Calculated properties

a free-standing (101) film of 6 cation layers cut from tetragonal (P42/nmc) Hf0.5Zr0.5O2 (indexed on a 3.6 × 3.6 × 5.2 Å cell, Hf and Zr in alternate planes, bare, doped with 1 Ca for Hf and 1 O vacancy per 45 Å² cell, dopants in the outermost cation layer) was studied in one-shot HSE06 on r2SCAN+rVV10 orbitals and geometries (remark: not checked against measurements; the doped film is only metastable), where its incorporation energy per Ca dopant from rocksalt CaO, with monoclinic HfO$_{2}$ as by-product equals -1.674 eV per Ca.

a substrate-free ultrathin film of anatase-type TiO$_{2}$ (parent space group I41/amd, (101) orientation, 6 cation layers) ((2×1) slab cell, clean, 1 Ca-for-Ti substitution and 1 V_O per 39 Å² surface unit cell, dopants at the slab centre) was studied in LDA on r2SCAN+rVV10 geometries (remark: not checked against measurements), where its solution energy (taking up rock-salt CaO and giving off rutile TiO2) equals 1.446 eV per Ca and its magnitude of the doping-induced change in the vacuum-level step equals 0.04 eV.

Within r2SCAN on r2SCAN+rVV10 geometries, an unsupported w-ZnO(10$\bar{1}$0) film (P6_3mc, 6 cation layers) (bare 2×1 supercell of 34 Å² with 1 Ca substituting for Zn, dopants in the surface cation layer) (remark: not checked against measurements) is found to have a solution energy (taking up rock-salt CaO and giving off wurtzite ZnO) of 0.084 eV per Ca and a dopant-induced shift in the vacuum-level step ΔE$_{vac}$ (dopant side minus far side) of -2.04 eV.

Within PBEsol on r2SCAN+rVV10 geometries, a slab model of the monoclinic ZrO$_{2}$ (001) surface (P21/c, free-standing, 6 cation layers) (2×1 cell, bare, 1 Ca and 1 V_O per 54 Å² cell with Ca substituted for Zr, dopants in the outermost cation layer) (remark: not checked against measurements) is found to have an incorporation energy per Ca dopant from rocksalt CaO, with monoclinic ZrO$_{2}$ as by-product of -0.628 eV per Ca and a dopant-induced shift in the vacuum-level step ΔE$_{vac}$ (dopant side minus far side) of -1.37 eV.

an unsupported 6-cation-layer (100) slab cleaved from ferroelectric o-HfO$_{2}$ (Pca21) (Ca-doped in the second cation plane, 1 Hf replaced and 1 O removed per 1×2 cell of 51 Å², no adsorbates, polar axis c) was studied in one-shot HSE06 on r2SCAN+rVV10 orbitals and geometries (remark: not checked against measurements; includes a move of the O vacancy to the surface), where its incorporation energy per Ca dopant from rocksalt CaO, with monoclinic HfO$_{2}$ as by-product equals 0.514 eV per Ca.